Calculations on the band of the antisymmetric Ru-C stretch of CH bonded to two C and Ru (mixed with the skeletal bend at CH bonded to two C and Ru; one mode per cell) at the reacting site after the step Si-H* + RuCp2 → Si-Ru(C5H5)* + CpH on 2×1-reconstructed (100) face of silicon with one hydrogen atom chemisorbed on every dimer atom (in-plane cell area of 1.2 nm²) with r2SCAN+rVV10 (remark: the product may have lower forms) yield a ⟨d⟩ of the stretching bonds of 2.200 Å, a bond-projected interatomic force constant in Cartesian coordinates of 6.2 eV/Å² and a fraction of the band's vibrational character from the assigned motion of 67 %.
With rev-vdW-DF2, we obtain for the band of the O-H stretch of weakly hydrogen-bonded OH bonded to Si (one mode per cell) at the reacting site after the step O-H* + SiCl4 → O-SiCl3* + HCl on amorphous SiO₂ with 4.1 OH/nm² (in-plane cell area of 1.5 nm²) (remark: one small patch, and a learned potential made the glass; the product may have lower forms) a ⟨d⟩ of the stretching bonds of 0.978 Å.
Calculations on the band of the O-H stretch of OH bonded to Al (one mode per cell) at the reacting site before the step O-H* + SiMe3(NMe2) → O-SiMe3* + HNMe2 on amorphous Al₂O₃ with 7.2 OH/nm² (in-plane cell area of 1.1 nm²) with rev-vdW-DF2 (remark: one small patch, and a learned potential made the glass) yield a ⟨d⟩ of the stretching bonds of 0.966 Å.
With r2SCAN+rVV10, we obtain for the band of the antisymmetric C-H stretch of CH3 bonded to N (the lower in wavenumber of 2 such; 3 modes per cell) at the reacting site after the step N-H* + Hf(NMe2)4 → N-Hf(NMe2)3* + HNMe2 on β-Si₃N₄(0001) covered with NH₂ (6.0 nm⁻²) and NH (6.0 nm⁻²) (in-plane cell area of 1.5 nm²) (remark: the product may have lower forms) a ⟨d⟩ of the stretching bonds of 1.104 Å and a bond-projected interatomic force constant in Cartesian coordinates of 26.5 eV/Å².